Calculated properties

We ran transition-state theory on r2SCAN+rVV10 on the reaction [C2H5O]* + Mo(PhEt)2 → [C2H5O]Mo(PhEt)* + PhEt (Mo(PhEt)2 = bis(ethylbenzene)molybdenum) at a full inhibitor layer of ethanol (bound by EtOH → C2H5O* + ½ H2; 6.7 per nm²) on bare (110) face of tungsten (surface cell area 1.48 nm², p = 10 Pa) (remark: not checked against measurements; from a constrained structure, not a true saddle; its electronic state is in doubt; with estimated vibrations) and found that its log10 of the pre-exponential factor for the reaction from the adsorbed state in s⁻¹ at 250 °C is 11.6 and its decadic logarithm of the rate coefficient in s⁻¹ for reaction out of the adsorbed state at 250 °C is -41.5.
When the reaction Ru(PhEt)(Et-chd) → Ru(PhEt)* + Et-chd* (Ru(PhEt)(Et-chd) = (1-ethyl-1,4-cyclohexadiene)(ethylbenzene)ruthenium) at a full inhibitor layer of ethanol (bound by EtOH → C2H5O* + ½ H2; 6.7 per nm²), less one molecule per cell, on bare TiN(100) (1.78 nm² cell, gas at 10 Pa) is calculated with transition-state theory on r2SCAN+rVV10 (remark: not checked against measurements; from a constrained structure, not a true saddle; its electronic state is in doubt; with estimated vibrations), the log10 of the pre-exponential factor for the reaction from the adsorbed state in s⁻¹ at 250 °C is 13.9 and the decadic logarithm of the rate coefficient in s⁻¹ for reaction out of the adsorbed state at 250 °C is -35.5.
When the reaction Ru(chd)(CO)3 → RuC9H8O3(NH2)* (in which the surface's Si-N bond parts, with what it took from the surface in brackets; Ru(chd)(CO)3 = tricarbonyl(1,3-cyclohexadiene)ruthenium) at a full inhibitor layer of acetylacetone (enol) (bound by Hacac + NH2* → C5H7O2* + NH3; 3.4 per nm²), less one molecule per cell, on amorphous Si3N4 with surface densities of 4.3 NH2 and 4.3 NH per nm² (surface cell area 1.16 nm², p = 10 Pa) is calculated with transition-state theory on r2SCAN+rVV10 (remark: not checked against measurements; a lower path may exist; its edge-sharing tetrahedra may be unusually reactive; one patch of a glass that a learned potential made; the slab has a lower form; with estimated vibrations), the log10 of the pre-exponential factor for the reaction from the adsorbed state in s⁻¹ at 250 °C is 11.2 and the decadic logarithm of the rate coefficient in s⁻¹ for reaction out of the adsorbed state at 250 °C is -5.8.
We ran transition-state theory on r2SCAN+rVV10 on the reaction Ru(tmm)(CO)3 → RuC7H6O3* (in which its C bonds to the surface's O; Ru(tmm)(CO)3 = tricarbonyl(trimethylenemethane)ruthenium) on hydroxylated monoclinic ZrO2(-111) with 4.5 bridging OH nm⁻² (surface cell area 1.33 nm², p = 10 Pa) (remark: this method missed its lab check on sticking probabilities; with estimated vibrations) and found that its log10 of the pre-exponential factor for the reaction from the adsorbed state in s⁻¹ at 250 °C is 12.4 and its decadic logarithm of the rate coefficient in s⁻¹ for reaction out of the adsorbed state at 250 °C is 5.4.
When the reaction tBuCOOH → O2CtBu* + H* (by O-H scission, opening one of the surface's Si-O bonds; tBuCOOH = pivalic acid) on methylated amorphous SiO2 with 2.8 Si-CH3/nm² and 1.4 OH/nm² (model of SiOCH) (surface cell area 1.45 nm², p = 10 Pa) is calculated with transition-state theory on r2SCAN+rVV10 (remark: this method missed its lab check on sticking probabilities; one patch of a glass that a learned potential made; the slab may have a lower form; with estimated vibrations), the log10 of the pre-exponential factor for the reaction from the adsorbed state in s⁻¹ at 250 °C is 12.1 and the decadic logarithm of the rate coefficient in s⁻¹ for reaction out of the adsorbed state at 250 °C is 1.0.
When the reaction PhCOOH → C7H5O2* + H* (by C-H scission; PhCOOH = benzoic acid) on bare Mo(110) (1.12 nm² cell, gas at 10 Pa) is calculated with transition-state theory on r2SCAN+rVV10 (remark: this method missed its lab check on sticking probabilities; with estimated vibrations), the log10 of the pre-exponential factor for the reaction from the adsorbed state in s⁻¹ at 250 °C is 12.9 and the decadic logarithm of the rate coefficient in s⁻¹ for reaction out of the adsorbed state at 250 °C is 4.1.
We ran transition-state theory on r2SCAN+rVV10 on the reaction MoO2Cl* + H2 → MoHOCl(OH)* on amorphous WO3 with 4.1 OH per nm² (a model of tungsten's native oxide), carrying the product of O-H* + MoO2Cl2 → O-MoO2Cl* + HCl (surface cell area 1.46 nm², p = 10 Pa) (remark: not checked against measurements; one patch of a glass that a learned potential made; the precursor's own reaction is doubtful; with estimated vibrations) and found that its log10 of the pre-exponential factor for the reaction from the adsorbed state in s⁻¹ at 250 °C is 9.4 and its decadic logarithm of the rate coefficient in s⁻¹ for reaction out of the adsorbed state at 250 °C is -7.2.
We ran transition-state theory on r2SCAN+rVV10 on the reaction O-H* + Hf(NMe2)4 → O-Hf(NMe2)3* + HNMe2 (Hf(NMe2)4 = tetrakis(dimethylamido)hafnium) at a full inhibitor layer of butylphosphonic acid (bound by BuPO3H2 + OH* → PC4H10O3* + H2O; 4.7 per nm²), less one molecule per cell, on a-Ta2O5 with a surface OH coverage of 4.7 per nm² (surface cell area 1.27 nm², p = 10 Pa) (remark: not checked against measurements; a lower path may exist; from a constrained structure, not a true saddle; one patch of a glass that a learned potential made; the reference layer relaxed to a lower form; the slab has a lower form; with estimated vibrations) and found that its log10 of the pre-exponential factor for the reaction from the adsorbed state in s⁻¹ at 250 °C is 10.7 and its decadic logarithm of the rate coefficient in s⁻¹ for reaction out of the adsorbed state at 250 °C is -34.2.
We ran transition-state theory on r2SCAN+rVV10 on the reaction O-H* + Mo(MeCp)(CO)2(NO) → O-Mo(CO)2(NO)* + MeCpH (Mo(MeCp)(CO)2(NO) = dicarbonyl(methylcyclopentadienyl)(nitrosyl)molybdenum) at a full inhibitor layer of acetylacetone (enol) (bound by Hacac + OH* → C5H7O2* + H2O; 3.6 per nm²) on a-Al2O3 with a surface OH coverage of 7.2 per nm² (surface cell area 1.11 nm², p = 10 Pa) (remark: not checked against measurements; a surface atom is drawn up, over an unknown barrier; an unconfirmed saddle; one patch of a glass that a learned potential made; the slab has a lower form; with estimated vibrations) and found that its log10 of the pre-exponential factor for the reaction from the adsorbed state in s⁻¹ at 250 °C is 11.7 and its decadic logarithm of the rate coefficient in s⁻¹ for reaction out of the adsorbed state at 250 °C is -14.7.
We ran transition-state theory on r2SCAN+rVV10 on the reaction Hf(NMe2)4 → Hf(NMe2)3* + NMe2* (Hf(NMe2)4 = tetrakis(dimethylamido)hafnium) at a full inhibitor layer of 3-hexyne (bound by hexyne → C6H9* + ½ H2; 3.2 per nm²), less one molecule per cell, on bare (0001) face of ruthenium (surface cell area 1.57 nm², p = 10 Pa) (remark: not checked against measurements; from a constrained structure, not a true saddle; with estimated vibrations) and found that its log10 of the pre-exponential factor for the reaction from the adsorbed state in s⁻¹ at 250 °C is 8.6 and its decadic logarithm of the rate coefficient in s⁻¹ for reaction out of the adsorbed state at 250 °C is -9.0.
When the reaction MoO2Cl2 → MoO2Cl* + Cl* at a full inhibitor layer of ethanol (bound by EtOH → C2H5O* + ½ H2; 5.4 per nm²) on bare (0001) face of cobalt (surface cell area 1.47 nm², p = 10 Pa) is calculated with transition-state theory on r2SCAN+rVV10 (remark: not checked against measurements; from a constrained structure, not a true saddle; the adsorbed precursor is ionized, so this holds only at about one per cell; the inhibitors move aside, over an unknown barrier; the top may be a constrained point on the way into the layer; with estimated vibrations), the log10 of the pre-exponential factor for the reaction from the adsorbed state in s⁻¹ at 400 °C is 12.8 and the decadic logarithm of the rate coefficient in s⁻¹ for reaction out of the adsorbed state at 400 °C is 11.3.
When the reaction O-[C4H12NSi]* + Ru(EtCp)2 → O-Ru(EtCp)* + [C4H12NSi]EtCp (Ru(EtCp)2 = bis(ethylcyclopentadienyl)ruthenium) at a full inhibitor layer of bis(dimethylamino)dimethylsilane (bound by SiMe2(NMe2)2 + H* → SiC4H12N* + C2H7N; 1.7 per nm²), less one molecule per cell, on a-HfO2 with a surface OH coverage of 6.7 per nm² (surface cell area 1.19 nm², p = 10 Pa) is calculated with transition-state theory on r2SCAN+rVV10 (remark: not checked against measurements; a higher saddle may lie on the way; an unconfirmed saddle; one patch of a glass that a learned potential made; other bonds change too; with estimated vibrations), the log10 of the pre-exponential factor for the reaction from the adsorbed state in s⁻¹ at 250 °C is 12.5 and the decadic logarithm of the rate coefficient in s⁻¹ for reaction out of the adsorbed state at 250 °C is -24.2.
When the reaction Ta(NMe2)5 → Ta(NMe2)4* + NMe2* (Ta(NMe2)5 = pentakis(dimethylamido)tantalum) at a full inhibitor layer of butanethiol (bound by BuSH → C4H9S* + ½ H2; 6.1 per nm²) on bare (111) face of copper (surface cell area 1.48 nm², p = 10 Pa) is calculated with transition-state theory on r2SCAN+rVV10 (remark: not checked against measurements; a higher saddle may lie on the way; a surface atom is drawn up, over an unknown barrier; from a constrained structure, not a true saddle; with estimated vibrations), the log10 of the pre-exponential factor for the reaction from the adsorbed state in s⁻¹ at 250 °C is 14.1 and the decadic logarithm of the rate coefficient in s⁻¹ for reaction out of the adsorbed state at 250 °C is -18.3.
When the reaction HfCpCl3 → Hf(C5H5)Cl2* + Cl* (with one of the surface's OH pulled off it and onto the Hf, so that the unit has no bond to the surface; HfCpCl3 = trichloro(cyclopentadienyl)hafnium) on Cu2O(100) with 5.6 bridging OH per 100 Å² (model for the native oxide on copper) (surface cell area 1.43 nm², p = 10 Pa) is calculated with transition-state theory on r2SCAN+rVV10 (remark: this method missed its lab check on sticking probabilities; an approximate top, which may be no true saddle; includes a rearrangement of the surface; with estimated vibrations), the log10 of the pre-exponential factor for the reaction from the adsorbed state in s⁻¹ at 250 °C is 12.5 and the decadic logarithm of the rate coefficient in s⁻¹ for reaction out of the adsorbed state at 250 °C is 11.3.
When the reaction O-H* + Si3H8 → O-SiH2(SiH3)* + SiH4 on amorphous Si2N2O (1.7 NH2/nm², 3.4 OH/nm², 3.4 NH/nm²) (surface cell area 1.18 nm², p = 10 Pa) is calculated with transition-state theory on r2SCAN+rVV10 (remark: this method missed its lab check on sticking probabilities; its edge-sharing tetrahedra may be unusually reactive; one patch of a glass that a learned potential made; the slab has a lower form; with estimated vibrations), the log10 of the pre-exponential factor for the reaction from the adsorbed state in s⁻¹ at 250 °C is 11.6 and the decadic logarithm of the rate coefficient in s⁻¹ for reaction out of the adsorbed state at 250 °C is -3.0.
We ran transition-state theory on r2SCAN+rVV10 on the reaction O-[C4H12NSi]* + MoCl5 → O-MoCl4* + [C4H12NSi]Cl* at a full inhibitor layer of bis(dimethylamino)dimethylsilane (bound by SiMe2(NMe2)2 + H* → SiC4H12N* + C2H7N; 2.0 per nm²), less one molecule per cell, on a-TiO2 with a surface OH coverage of 4.1 per nm² (surface cell area 1.46 nm², p = 10 Pa) (remark: not checked against measurements; an unconfirmed saddle; one patch of a glass that a learned potential made; with estimated vibrations) and found that its log10 of the pre-exponential factor for the reaction from the adsorbed state in s⁻¹ at 400 °C is 13.2 and its decadic logarithm of the rate coefficient in s⁻¹ for reaction out of the adsorbed state at 400 °C is 0.3.
We ran transition-state theory on r2SCAN+rVV10 on the reaction MoO2Cl2 → MoO2Cl* + Cl* at a full inhibitor layer of aniline (bound by aniline + OH* → C6H6N* + H2O; 4.3 per nm²), less one molecule per cell, on a-InGaZnO4 with a surface OH coverage of 6.9 per nm² (surface cell area 1.16 nm², p = 10 Pa) (remark: not checked against measurements; one patch of a glass that a learned potential made; the slab has a lower form; with estimated vibrations) and found that its log10 of the pre-exponential factor for the reaction from the adsorbed state in s⁻¹ at 400 °C is 13.2 and its decadic logarithm of the rate coefficient in s⁻¹ for reaction out of the adsorbed state at 400 °C is 5.4.
We ran transition-state theory on r2SCAN+rVV10 on the reaction [C4H9S]* + Hf(NMe2)4 → NMe2* + [C4H9S]Hf(NMe2)3 (Hf(NMe2)4 = tetrakis(dimethylamido)hafnium) at a full inhibitor layer of butanethiol (bound by BuSH → C4H9S* + ½ H2; 5.4 per nm²), less one molecule per cell, on bare (111) face of platinum (surface cell area 1.67 nm², p = 10 Pa) (remark: not checked against measurements; a surface atom is drawn up, over an unknown barrier; from a constrained structure, not a true saddle; with estimated vibrations) and found that its log10 of the pre-exponential factor for the reaction from the adsorbed state in s⁻¹ at 250 °C is 9.2 and its decadic logarithm of the rate coefficient in s⁻¹ for reaction out of the adsorbed state at 250 °C is -19.0.